Simulation summary

N dangling bond (backed by two Si) with Se in place of the N near the interface of SiO2 on Si3N4, 4.4 Å into the a-Si₃N₄ from interface 1
functional: HISS
remark: one site in one model; the same calculation in HSE06 missed its lab check
trap energy E_T − E_V for the +1/0 transition, with respect to the a-Si₃N₄ valence band: 1.24 eV